First-principles data

amorphous SiO<sub>2</sub> with a surface OH density of 4.1 nm⁻², gain peak (mostly the Si-H stretch of SiH2 bonded to two O) in the infrared difference spectrum (after less before, reacting groups only, field normal to the surface, 20 cm-1 line width) of the step O-H* + O-SiH3* → (O)2SiH2* + H2 (earlier: SiH3(NiPr2) binds at O-H and loses NiPr2 as HNiPr2), cell area 1.5 nm²
functional: r²SCAN+rVV10
remark: such values missed their lab check in r2SCAN+rVV10; one small patch, and a learned potential made the glass; the product may have lower forms
ν̃_harm: 2284 cm^-1

wurtzite AlN (P63mc), interstitial H, charge +1, C3v symmetry, local vibrational mode: the only one, mainly a stretch of N-H
functional: r²SCAN
ν<sub>harm</sub>: 3564 cm^-1
wavenumber ν̃ in the harmonic approximation for ²H on the defect's H site: 2592 cm^-1
mode wavenumber in the harmonic approximation (one N 1.01 Å from the defect's H labelled as ¹⁵N rather than ¹⁴N): 3558 cm^-1

pristine Si(001)(2×1), gain peak (mostly the symmetric Si-H stretch of SiH3 bonded to Ge) in the infrared difference spectrum (after less before, reacting groups only, field normal to the surface, 20 cm-1 line width) of the step SiH4(g) → SiH3* + H* (at neighbouring atoms of two dimers in one row (bare Ge and bare Ge)), cell area 2.4 nm²
functional: r²SCAN+rVV10
remark: the product may have lower forms
ν̃_harm: 2207 cm^-1

β-Si<sub>3</sub>N<sub>4</sub>(0001) covered with NH<sub>2</sub> (6.0 nm⁻²) and NH (6.0 nm⁻²), band of the rock of NH2 bonded to N (mixed with the bend of NH bonded to Mo and N; one mode per cell) at the reacting site after the step N-MoF5* + N2H4 → N-MoF4(NHNH2)* + HF (earlier: MoF6 binds at N-H and loses F as HF; one surface proton had also moved), cell area 1.5 nm²
functional: r²SCAN+rVV10
remark: such values missed their lab check in r2SCAN+rVV10; the product may have lower forms
ν̃_harm: 1222 cm^-1
ν̃_harm with H replaced by ²H: 883 cm^-1